PBE gives Ga4PN3 [No. 215] a volume per atom of 13.8 Å³ per atom.

r2SCAN predicts that W3Re [No. 71] (uniaxial [010] strain of +1.6%, laterally clamped) has an average distance from each atom to its closest neighbor of 2.724 Å, a minimum distance from W to its nearest neighbors of 2.716 Å and a maximum first-shell bond length around tungsten of 2.760 Å.